[DFT (PBEsol)] V4AlB5 (Amm2) (remark: doubtful: the cell and its end members may not have kept one structure): formation energy referenced to the Cmcm phases of V2B3 and V2Al3 = 88.03 meV per atom